{"compound": "monoclinic Sc2AlN3", "space_group": "C2/m, #12", "method": "DFT-LDA", "lattice constant a [Å]": 10.12, "lattice constant b [Å]": 3.055, "lattice constant c [Å]": 8.612}
{"compound": "In2Ga4Se3S3", "space_group": "Cm", "system": "Si substituting for Ga (next to 1 In, 2 S and 1 Se), 12.5% Si", "method": "r2SCAN+D3(BJ)", "lattice constant a [Å]": 19.44, "lattice constant b [Å]": 3.789, "lattice constant c [Å]": 8.276, "mean distance from the doped site to its 4 nearest neighbours [Å]": 2.329, "change in volume per atom [%]": -0.187}
{"compound": "monoclinic Mo4Se4TeS3", "space_group": "Cm, #8", "method": "PBE+D3(BJ)", "lattice constant a [Å]": 26.09, "lattice constant b [Å]": 3.256, "lattice constant c [Å]": 5.621}
{"compound": "monoclinic Pt3PdGeSi3", "space_group": "Pm, #6", "system": "gallium atom occupying a silicon lattice site (GaSi) (next to 2 Ge, 1 Pd and 5 Pt), dopant: Ga, 8.33%", "method": "GGA-PBEsol", "lattice constant a [Å]": 5.628, "lattice constant b [Å]": 3.579, "lattice constant c [Å]": 6.025, "mean distance from the doped site to its 8 nearest neighbours [Å]": 2.671, "change in volume per atom [%]": 0.280}